DFT results

DFT (r2SCAN) predicts that Mg₄NiSb [Immm] has a resistivity–mean free path product along the worst axis of 29.7 ×10⁻¹⁶ Ω m².
DFT (r2SCAN) gives Ca₃ZnIn₃ [C2/m] a resistivity–mean free path product along the worst axis of 45.2 ×10⁻¹⁶ Ω m².
DFT (r2SCAN) predicts that Y6ZnAl [I4/mmm] has a resistivity–mean free path product along the worst axis of 87.8 ×10⁻¹⁶ Ω m².
DFT (r2SCAN) predicts that Cr₂Rh₃Pt₄ [C2/m] has a resistivity–mean free path product along the worst axis of 13.7 ×10⁻¹⁶ Ω m².
DFT (r2SCAN) gives Ta₃Mn₄Al [P4/mmm] a resistivity–mean free path product along the worst axis of 70.0 ×10⁻¹⁶ Ω m² and a charge-current spin polarization Pj of 2 %.
DFT (r2SCAN) gives Cu₂ZnAl [P4/mmm] a resistivity–mean free path product along the worst axis of 9.94 ×10⁻¹⁶ Ω m².
DFT (r2SCAN) gives PtCu6Zn [P4/mmm] a resistivity–mean free path product along the worst axis of 11.3 ×10⁻¹⁶ Ω m².
DFT (r2SCAN) predicts that YSc₂Au [Cmcm] has a resistivity–mean free path product along the worst axis of 98.7 ×10⁻¹⁶ Ω m² and a charge-current spin polarization Pj of 11 %.
DFT (r2SCAN) gives CoIr3 [P63/mmc] a resistivity–mean free path product along the worst axis of 8.02 ×10⁻¹⁶ Ω m² and a charge-current spin polarization Pj of -20 %.
DFT (r2SCAN) gives Ti₂Mo₂C₃ [C2/m] a resistivity–mean free path product along the worst axis of 14.0 ×10⁻¹⁶ Ω m².
DFT (r2SCAN) gives InAl [P2₁/m] a resistivity–mean free path product along the worst axis of 7.93 ×10⁻¹⁶ Ω m².
DFT (r2SCAN) gives Nb₃V₂B₆ [Cmmm] a resistivity–mean free path product along the worst axis of 15.1 ×10⁻¹⁶ Ω m².